Sc$_8$CoNi$_2$ (C2/m, monoclinic) by DFT-r2SCAN -> V/N 19.4 A^3/atom
Ni8InSn2 (Immm) by DFT-r2SCAN -> V/N 13.4 A^3/atom
YPdCuSn (F-43m) by DFT-r2SCAN -> V/N 18.6 A^3/atom
Y$_2$Sn$_5$ (Pmmn, orthorhombic) by DFT-r2SCAN -> V/N 26.6 A^3/atom